First-principles data

transition-state theory on r²SCAN+rVV10 (no better than guessing on published processes) run on bare W(110) against amorphous Si3N4 having 4.3 NH2 and 4.3 NH sites per nm², initial uptake of tetraisopropoxohafnium after the inhibitor (dimethylamino)trimethylsilane (100 Pa; a full layer wherever it stays), precursor supplied at 10 Pa (remark: this method missed its lab check on sticking probabilities; first steps on ideal surfaces, not a film's selectivity; one patch of a glass that a learned potential made; the slab has a lower form; this approach missed its lab check on selectivity; uptake on W(110) may be too high) finished: decadic logarithm of the uptake rate ratio r(W(110))/r(Si3N4) at 150 °C = -14.2, decadic logarithm of the uptake rate ratio r(W(110))/r(Si3N4) at 250 °C = -13.5, decadic logarithm of the uptake rate ratio r(W(110))/r(Si3N4) at 350 °C = -12.4